DFT results

hydroxylated m-HfO2(-111) surface with terminal OH, bridging OH and H2O coverages of 2.3, 2.3 and 2.3 nm⁻², O atom (bonded to H and C, and to Hf of the surface) of intact adsorbed MeOH, θ = 0.76 nm⁻² by PBEsol ΔSCF on r2SCAN+rVV10 geometries (remark: its lab check passed, but had no case like this) → BE(O 1s) relative to E_vac of the surface prior to adsorption (single-line experimental calibration) 538.64 eV, O 1s binding energy shift relative to the substrate peak 3.76 eV